crystal & case & method & remark & reaction enthalpy at 298 K [kJ/mol] \\
\hline
gas-phase reaction RuCp2 → Ru(cyclo[CCHCHCHCH])Cp + H & - & rev-vdW-DF2//PBE0-D3(BJ) & not checked against measurements & 464.7 \\
gas-phase silylation Cu(Me-amd) + Si2H6 → Cu(SiH3) + SiH3N(C(CH3)(NCH3))(CH3) & Me-amd: N,N'-dimethylacetamidinate & CCSD(T)//ωB97X-D3(BJ) & not checked against measurements & -46.8 \\
gas-phase protolysis Si(CH3)3(N(CH3)2) + HCOOH → Si(CH3)2(N(CH3)2)(OCHO) + CH4 & - & CCSD(T)//ωB97X-D3(BJ) & - & -121.9 \\
gas-phase ligand exchange Ti(N(CH3)2)3Cp + BH3 → TiH(N(CH3)2)2Cp + BH2N(CH3)2 & - & r2SCAN-D4//ωB97X-D3(BJ) & not checked against measurements & -88.6 \\